Computed values

Formula & Case & Method & Remark & Ionization energy [eV] \\
\hline
ordered In$_{0.75}$Ga$_{0.25}$Se & sheet, +4.8% uniaxial strain in its plane, at right angles to a shortest lattice vector, other dimensions held & HSE06@PBE & - & 6.25 \\
BiSbSeTe2 & sheet, +3.2% uniaxial strain in its plane, at right angles to a shortest lattice vector & GGA-PBEsol & - & 5.33 \\
bismuth sulphide & sheet & r²SCAN & - & 6.65 \\
ordered AlSe$_{0.5}$S$_{0.5}$ & sheet & PBE+D3 & doubtful & 6.04 \\